First-principles data

r2SCAN ΔSCF on r2SCAN+rVV10 geometries run on clean (-111)-oriented monoclinic ZrO2 surface (remark: its lab check passed, but had no case like this; its calibration, in a metal, may not carry over) finished: bulk-like Zr 3d5/2 binding energy at about 4 Å depth (vacuum-level reference, calibrated using one measured line) = 186.73 eV